beta-tridymite silica | PBEsol | CBM effective mass: 0.58 m₀ [measured: SiO2 (amorphous): electron mass = 0.5 m_e (film, tunnelling effective mass, thermally grown thin oxide, Fowler-Nordheim tunnelling)]
P4O3S3 (C2) | PBE+D3 | heat of formation: -0.8 eV atom⁻¹
Ag2H6SeSO10 (P1) | r2SCAN | volume: 12 Å³ per atom
FeWSn2 (P21) | SCAN | magnetization M: 0.6 μB per atom
MgRu6As2P2 (Amm2), +2% isotropic strain within the (001) plane | r2SCAN | near-Fermi-level density of states (DOS, window half-width ≈ 0.4 eV): 0.589 states/eV per atom
hafnium silicate (HfSiO4) (C2) | revPBE (remark: doubtful: it includes the strain energy of another functional's geometry) | heat of formation: -3.0 eV atom⁻¹ [measured: HfSiO4 (hafnon (zircon structure), I41/amd): formation enthalpy = -2050.6 kJ/mol (298 K, drop solution calorimetry)]
MnFe3 (P4/mmm) | r2SCAN (remark: doubtful: the cell isn't fully relaxed) | near-Fermi-level density of states (DOS, window half-width ≈ 0.2 eV): 1.168 states/eV per atom | Fermi-surface average of vF: 2.917 10⁵ m/s | spin polarization P close to the Fermi level: -27.50 % | maximum atom-resolved spin moment: 2.960 μB | structural energy difference relative to the C2/m form: -500.7 meV/atom
VAsCl (Amm2), ε_[001] = -0.8%, uniaxial | PBE+D3(BJ) | largest Cl–ligand distance in the first coordination shell: 2.388 Å | mean transverse strain ε_trans: 0.364 %
In2Al2AsSb3 (R3m) | r2SCAN | near-Fermi-level density of states (DOS, window half-width ≈ 0.2 eV): 0.017 states/eV per atom
GeSiCSn (R3m) | PBE | volume: 19 Å³ per atom
MgZn2Te3 (P3m1) | MACE-MPA-0 (machine-learned potential) | volume: 31 Å³ per atom
TlTaS3 (Pnma), +2.25% strain along the [100] axis, no transverse cell relaxation | PET-OMat-S (machine-learned potential) | strain energy: 1.081 meV/atom | uniaxial normal stress (compression negative): 0.561 GPa
Zr3TiZnAl3 (Pm) | PET-OMat-S (machine-learned potential) | heat of formation: -0.4 eV atom⁻¹
MnCo4Ni3 (P-4m2), ε_[001] = -2%, uniaxial | PBE | cell parameter a: 3.582 Å | unit-cell parameter c: 6.909 Å | D_calc: 8.742 g/cm^3 | ⟨dNN⟩: 2.470 Å | smallest first-neighbour distance of manganese: 2.519 Å | largest Mn–ligand distance in the first coordination shell: 2.533 Å
LaGaGe (I41md) | r2SCAN+SOC | near-Fermi-level density of states (DOS, window half-width ≈ 0.2 eV): 0.318 states/eV per atom
HfSSe (P3m1) | optB88-vdW | compression modulus: 39 GPa